Simulation summary

Q: What does r2SCAN meta-GGA give for hexagonal Ti2B2C (space group P-6m2)?
A: The average volume per atom is 9 Å³ per atom.

Task: estimate the r2SCAN+rVV10 result for BaIrB (space group P4/nmm).
Answer: average volume per atom 25 Å³ per atom

Q: What does rev-vdW-DF2 give for orthorhombic Li2TlO(OH) (space group Amm2)?
A: The average volume per atom is 14 Å³ per atom.

Task: estimate the r2SCAN meta-GGA result for monoclinic K2Li2(SeO3)(SeO4) (space group Pc).
Answer: average volume per atom 16 Å³ per atom